Computed values

When KAu₂AsSe₄ (#23) is calculated with DFT (r2SCAN), the strong-absorption onset (α = 10 μm⁻¹) is 1.906 eV, the R at 589 nm is 28.63 %, the real part of the complex refractive index at 589 nm is 3.117, the extinction coefficient at 589 nm is 0.720, the real part of the complex refractive index at 193 nm is 2.000 and the extinction coefficient at 193 nm is 1.622.

When a neutral Pd-site vacancy (V_Pd) (next to 8 Pd and 4 Ti) in TiMnPd₆ (#123) (32-atom cell, from the pure elements) is calculated with GAM (remark: doubtful: it includes the strain energy of another functional's geometry), the defect formation enthalpy ΔHf is 1.93 eV.

When Bi₂SSeTe (#11) is calculated with r2SCAN-L (remark: doubtful: it includes the strain energy of another functional's geometry), the E_form is -0.37 eV/atom.

We ran DFT-PBEsol on Ga₂Al₃As₅ (#8) (remark: without LO-TO splitting) and found that its highest optical phonon frequency at Γ is 363 cm-1.

When Ni₅Pt₄ (#139) is calculated with DFT (r2SCAN) (remark: doubtful: it includes the strain energy of another functional's geometry), the E_form is -0.09 eV/atom.

We ran DFT (r2SCAN) on the (0 0 1) surface plane of Pb₂RuBiO₆ (#14) (4.2 Å film) (remark: not the ground state) and found that its E_vac − E_VBM is 4.46 eV.

We ran r2SCAN+D4+SOC on the (1 1 0) surface plane of radium fluoride (#225) (4.5 Å film) and found that its γ_surf is 0.46 J/m^2.

When Cu6Al (R-3m) is calculated with WC (remark: doubtful: it includes the strain energy of another functional's geometry), the E_form is -0.01 eV/atom.

We ran DFT-PBEsol on a neutral Bi antisite on the Br site (Bi_Br) in a sheet of bismuth selenobromide (36-atom cell) and found that its calculated energy separation between the highest filled and lowest empty states is 0.497 eV.

We ran MS-PBEl on Al substituting for Zn (site 2 of 2) in PtCu3Zn4 (Pmma) (1 in 16) and found that its electronic density of states near the Fermi level (within about 0.4 eV) is 0.291 states/eV per atom.

When the (1 0 0) surface plane of MgHgTe₂ (#31) (11.5 Å film) is calculated with HISS+SOC, the calculated energy band gap is 2.09 eV.

We ran r2SCAN+rVV10 on a sheet of Hf2TiSe6 (P-31m) (4 layers) and found that its E_vac − E_VBM is 5.67 eV.

We ran MACE-MPA-0 (machine-learned potential) on Sr₃IrO₆ (#12) and found that its volume per atom is 15.3 Å^3/atom.

When the (100) surface of Ga3PAs2 (C2) (17.8 Å film) is calculated with DFT-PBEsol, the γ_surf is 0.78 J/m^2.

We ran DFT (r2SCAN) on the (100) surface of RbCuO2 (C2/c) (12.7 Å film) and found that its calculated lowest direct band-gap energy E_dir is 1.110 eV.

When ZnHfN₂ (#166) is calculated with DFT-PBEsol (remark: without LO-TO splitting), the highest optical phonon frequency at Γ is 812 cm-1.

When Ir₄Sb₃AsS₄ (#146) is calculated with DFT-PBEsol, the harmonic average of the effective mass of holes over crystal directions is 0.458 mₑ and the E_mix (ref. IrSbS and IrAsS, both P213) is 21.93 meV atom⁻¹.

We ran hybrid DFT (HSE06) on MgZr₂Ir₃ (#123) and found that its calculated energy band gap is 0.00 eV.

When a neutral O vacancy (site 2 of 2) in YScO3 (R3) (30-atom cell, from the pure elements) is calculated with SevenNet-l3i5 (machine-learned potential), the defect formation enthalpy ΔHf is 6.96 eV.

When the (001) surface of TiRuO3 (P21/m) (13.4 Å film) is calculated with hybrid DFT (HSE06), the electron affinity is 4.15 eV.

When a neutral As-site vacancy (V_As) in Ti₅As₃ (#193) (32-atom cell) is calculated with v2-sregTM, the electronic density of states near the Fermi level (within about 0.4 eV) is 0.871 states/eV per atom.

We ran DFT-PBEsol on a Na-on-Mo substitution (Na_Mo) in La₂MoO₆ (#142) (1 in 4) (remark: doubtful: the cell isn't fully relaxed) and found that its substitutional energy is 11.50 eV.

When NaCNS (#62) is calculated with DFT (r2SCAN), the calculated lowest direct band-gap energy E_dir is 4.703 eV.

When the (1 1 0) surface plane of SiSn (#199) (10.1 Å film, hydrogen-capped) is calculated with MGGAC, the E_vac − E_VBM is 4.83 eV.

We ran hybrid DFT (HSE06) on the (110) surface of Ga2PSb (I-42d) (8.2 Å film) and found that its γ_surf is 0.65 J/m^2.

When a Hf-on-Ta substitution (Hf_Ta) in TaIr₂Cu (#123) (1 in 8) is calculated with DFT (r2SCAN), the cell parameter a is 4.002 Å, the lattice constant c is 3.599 Å, the ⟨dNN⟩ (dopant site, 12-fold coordination) is 2.766 Å and the ΔV_atom/V_atom is 0.419 %.

We ran DFT (r2SCAN) on the (1 1 0) surface plane of Pd₂InAl (#123) (8.6 Å film) and found that its electron work function is 4.65 eV.

When CsRb₃Na₂As₂ (#156) is calculated with HSEsol (remark: doubtful: it includes the strain energy of another functional's geometry), the E_mix (ref. Rb₂NaAs and Cs₂NaAs, both P63/mmc) is 2.906 meV atom⁻¹.

When a (100)-oriented film of Mo₂RuNi (about 8 Å thick ({110} on the underlying tetragonal axes), with Ag for the outermost Ni) is calculated with DFT-PBEsol, the mean nearest-neighbor separation is 2.592 Å, the thickness between the outermost atoms is 6.154 Å and the substituent–host nearest-neighbor distance in the film is 2.783 Å.

When the (100) surface of Zr2AuC (Cmcm) (8.1 Å film) is calculated with hybrid DFT (HSE06), the electron work function is 3.40 eV.

When a Sr-on-K substitution (Sr_K) (next to 6 Cl) in K₅AuCl₄ (#12) (1 in 25) is calculated with HISS (remark: doubtful: the run may have ended in a false, metastable or unconverged electronic or spin state), the calculated widest DOS gap near the Fermi level EF is 3.253 eV, the M_tot per cell is 1 μ_B and the maximum local spin moment is 0.062 μ_B.

When a neutral K antisite on the Ag site (K_Ag) in KMgAgSe₂ (#67) (30-atom cell, from the pure elements) is calculated with PBEsol+D3 (remark: doubtful: it includes the strain energy of another functional's geometry), the defect formation enthalpy ΔHf is -1.16 eV.